Computed values

Formula, Symmetry, Case, Method, Remark, Substitutional energy [eV]
In3Mg, "Pm-3m, #221", "Zn at the Mg position (Zn_Mg), site fraction 1/8", PBE, -, 0.50
Si3C2Ge, I-4m2, "B substituting for C, 1 in 10", r2SCAN, -, -0.52
NiCu2, Fm-3m, "Al substituting for Ni, 1 in 8", PBEsol, -, -0.80
CoNi3Si8, "Pm-3m, #221", "Pt at the Ni position (Pt_Ni), site fraction 1/6", MACE-MPA-0 (machine-learned potential), -, 0.17
Mo4S5Se3, P3m1, "Sb substituting for S (site 5 of 5), 1 in 15", PBE+D3(BJ), -, 2.32
Bi2GdPt2Y, "R3m, #160", "Sr at the Y position (Sr_Y), site fraction 1/4", MACE-MPA-0 (machine-learned potential), -, 1.03
Ca2Ge, "I4/mmm, #139", "La at the Ca position (La_Ca), +1.5% (001) epitaxial strain, dopant fraction 1/16", PBE, -, 0.20
zinc-blende CdS, "F-43m, #216", "N at the S position (N_S), site fraction 1/16", PBEsol, -, 3.62
Ge3N4, P31c, "O substituting for N (site 4 of 4), 1 in 16", PBEsol, doubtful, -0.67
Ru2Si2Y, "I4/mmm, #139", "Ge at the Si position (Ge_Si), site fraction 1/10", PBEsol, -, 0.64
AlBiIn3Sb3, "R3m, #160", "Zn at the Al position (Zn_Al), site fraction 1/4", LDA, doubtful: it includes the strain energy of another functional's geometry, 0.67
WMoC, I-4m2, "P substituting for C (next to 2 Mo and 4 W), 1 in 10", SevenNet-0 (machine-learned potential), -, 1.36